Simulation summary

| Crystal | Symmetry | Functional | Remark | FrK2NbO4–FrCs2NbO4 mixing energy (I-42m endmembers as reference) [meV atom⁻¹] |
|---|---|---|---|---|
| tetragonal FrCsKNbO4 | I-4, No. 82 | GGA-PBEsol | doubtful: the cell and its end members may not have kept one structure | 0.313 |